Simulation summary

Co3S4 [Fd-3m, #227] | vdW-DF-cx | unit-cell parameter a: 9.194 angstrom; vs measured: a = 9.399 Å (cubic)